Computed values

amorphous InGaZnO4, O atom (bonded to 1 In and 3 Zn; 3.30 Å from the defect) at interstitial H (charge -1; as a hydroxyl; nearest metals Ga at 2.4 Å, Zn at 2.6 Å, In at 2.8 Å, Ga at 3.1 Å and Zn at 3.3 Å) | r²SCAN (remark: not checked against measurements; a learned potential made the glass; metals trap two of the electrons, and in HSE06 such forms are almost never as stable as charge +1; includes a lasting rearrangement of the glass; without the cell's charged background, about 0.2 eV higher per unit of positive charge; with the core hole its sign may differ) | initial-state O 1s binding-energy shift (relative to its element's mean in the defect-free film): -0.04 eV | initial-state O 1s binding-energy shift (relative to the same atom without the defect): 0.03 eV